Calculated properties

HfSSi (P4/nmm) was studied in r²SCAN, where its bulk modulus B equals 140 GPa.
Mn8Ge (I4/mmm) was studied in r²SCAN, where its bulk modulus B equals 79 GPa.
Within r²SCAN, Cs2PbHf2O6 (R3) is found to have a bulk modulus B of 49 GPa.
AgInGeS4 (I-4) was studied in r²SCAN, where its bulk modulus B equals 36 GPa.
La15O16ReS8Se4 (Pmm2) was studied in r²SCAN, where its bulk modulus B equals 80 GPa.
Within r2SCAN+U, Mn15O48Si17 (P1) is found to have a bulk modulus B of 90 GPa.
Ta8W4AsS23 (Cm) was studied in r²SCAN, where its bulk modulus B equals 43 GPa.
GaSc2Te (P63/mmc) was studied in r²SCAN, where its bulk modulus B equals 70 GPa.
Within r²SCAN, Fe3Pd (P4/nmm) is found to have a bulk modulus B of 174 GPa.
BiRhSb (P21/c) was studied in r²SCAN, where its bulk modulus B equals 102 GPa.
Ta2Te (P4/nmm) was studied in r2SCAN+rVV10, where its bulk modulus B equals 73 GPa.
Li11RbS16Sb3Ta (P-1) was studied in r2SCAN+rVV10, where its bulk modulus B equals 27 GPa.
BaCuNd2O5 (P4/mbm) was studied in r²SCAN, where its bulk modulus B equals 134 GPa.
CuGe2N3 (Cmc21) was studied in r²SCAN, where its bulk modulus B equals 132 GPa.
Within r²SCAN, BiInTeO6 (P312) is found to have a bulk modulus B of 138 GPa.
P2Ra2S6 (P31m) was studied in r2SCAN+rVV10, where its bulk modulus B equals 26 GPa.
NTaW (P4/nmm) was studied in r²SCAN, where its bulk modulus B equals 340 GPa.
copper(II) metavanadate (C2/c) was studied in r2SCAN+U, where its bulk modulus B equals 48 GPa.
Within r²SCAN, scandium monosilicate (Pnnm) is found to have a bulk modulus B of 125 GPa.
Within r²SCAN, HfN6Ti5 (C2/m) is found to have a bulk modulus B of 287 GPa.
Within r²SCAN, B6Ti5 (Cmmm) is found to have a bulk modulus B of 226 GPa.
Within r²SCAN, Ir9O (C2/m) is found to have a bulk modulus B of 333 GPa.
GeNi4Sc (Cmmm) was studied in r²SCAN, where its bulk modulus B equals 175 GPa.
Within r²SCAN, Sc2Mg2Zr4Nb2Al9 (P-6m2) is found to have a bulk modulus B of 107 GPa.
Within r²SCAN, Hg2N7Zr8 (P-3m1) is found to have a bulk modulus B of 194 GPa.
Within r²SCAN, BSi2Zr6 (P-62m) is found to have a bulk modulus B of 132 GPa.
InMg5Te6 (R-3m) was studied in r²SCAN, where its bulk modulus B equals 49 GPa.
Within r²SCAN, Al4C4Hf (P-3m1) is found to have a bulk modulus B of 188 GPa.
WMoO6 (P-1) was studied in r2SCAN+U+rVV10, where its bulk modulus B equals 50 GPa.
Within PBEsol, InLu4Te3 (P2/c) is found to have a bulk modulus B of 61 GPa.
Within r²SCAN, N12Nb7Ti (Pm) is found to have a bulk modulus B of 319 GPa.
Within r²SCAN, D022 tantalum trialuminide is found to have a bulk modulus B of 143 GPa.